Computed values

We ran r2SCAN meta-GGA on 3C-germanium carbide and found that its formation energy is 0.37 eV atom⁻¹.